DFT results

We ran HSE06 hybrid DFT on NaLa2TlTe4 (space group P2/m) and found that its ΔHf is -1.47 eV/atom.
We ran HSE06 hybrid DFT on RhNi7 (space group Fm-3m) and found that its frequency of the lowest Γ-point optical mode (negative values denote imaginary frequencies) is 125.3 1/cm.